Computed values

Formula & Symmetry & Case & Method & Total spin moment m$_{s}$ of the cell [μ_B] & Maximum local spin moment [μ_B] \\
\hline
silica & P1, #1 & Al atom occupying a Si lattice site (site 3 of 4), on 1 of 8 sublattice sites & PBE & 1 & 0.236 \\
TiSi$_{3}$C$_{4}$ & Pmm2, #25 & neutral Si vacancy (site 2 of 2), cell size N$_{atoms}$ = 32 & r2SCAN & 2 & 0.248 \\